Simulation summary

crystal; symmetry; case; method; remark; WF [eV]
SrPtIn (010) surface; Pnma; d_slab = 9.1 Å; TM; -; 3.2
Ru₂Ir₃Zn (110) surface; P4/mmm; d_slab = 5.7 Å; r2SCAN; -; 5.1
SrNiAl₂ (112̄0) surface; R3̄m; d_slab = 8.3 Å; HSE06; -; 3.5
Ti₂ZrMoSe₈; -; antimony-for-selenium substitution (next to 1 Mo and 2 Ti) in a sheet, substituted fraction x = 1/16; PBEsol; doubtful; 5.3
Ta₂V₂C₃ (001) surface; C2/m; d_slab = 14.9 Å; r2SCAN; -; 3.8
La₃Ga₂Ge₄; -; (001) thin film, thickness t ≈ 8 Å (ordered-cell indices), Sn substitution at the outermost Ga sites; GAM; -; 3.7
YScAs; P4/nmm; (100) surface, 4.1 Å film; MS-PBEl; -; 3.3
SrLaAu₃ (001) surface; Cmcm; d_slab = 9.1 Å; HSE06; -; 3.1
TiSiGe (010) surface; Fdd2; d_slab = 10.8 Å; r2SCAN; -; 4.0
Sc₅Se₄S (010) surface; Immm; d_slab = 5.3 Å; HSE12s; -; 3.2
CaPd₄In₂ (100) surface; P4₂/mnm; d_slab = 3.9 Å; HSE06; -; 4.1
Y5SbBi4; I4/m; (110) surface, 13.9 Å film; PBEsol; -; 4.0